First-principles data

CdSnPAs [I212121, orthorhombic], (100) biaxial strain, ε = -1% / N12 (remark: without LO-TO splitting) / maximum zone-center phonon frequency (no LO-TO splitting) 331 1/cm